Within hybrid DFT (HSE06), the (10-11) facet of RhPt4 (space group R-3m) (film 9.5 angstroms in thickness) (remark: doubtful: it includes the strain energy of another functional's geometry) is found to have a surface energy of 2.04 J/m².
Within DFT (r2SCAN), WRh (space group P4/mmm) is found to have a lattice constant a of 2.744 Å, a lattice constant c of 3.905 Å, a density of 16.19 g/cm³, a mean distance to the nearest neighbour of 2.744 Å and a shortest distance between two atoms of 2.744 Å.
The (010) facet of Pb3CdSeTe3 (space group Cm) (film 4.4 angstroms in thickness) was studied in DFT (r2SCAN), where its theoretical smallest direct gap equals 2.009 eV.
Within DFT-PBEsol, V_C⁰ in rhodochrosite (MnCO3) (40-atom supercell) is found to have a net spin moment of the cell of 2 μB and a largest spin moment on one atom of 3.716 μB.
Within DFT (r2SCAN), ordered In0.4Ga0.6P0.8As0.2 (space group Imm2) is found to have an electron effective mass of 0.10 electron masses.
Within DFT (r2SCAN), the (100) surface of PbBiO2F (space group P21/m) (12.3 Å film) is found to have an electron affinity of 2.40 eV.
FrRbK2Br4 (space group P2/m) was studied in DFT-PBEsol, where its shear modulus (Hill average) equals 6.84 GPa, its Young's modulus (Hill average) equals 17.64 GPa, its highest zone-centre vibration of the computed cell equals 122.5 cm⁻¹, its Poisson's ratio (Hill average) equals 0.290, its longitudinal speed of sound in a polycrystal equals 2.508 km/s and its transverse speed of sound in a polycrystal equals 1.364 km/s.
Within hybrid DFT (HSE06), a freestanding sheet of rhombohedral CrCl3 (space group R-3) (1 monolayer) is found to have an ionization energy of 8.32 eV.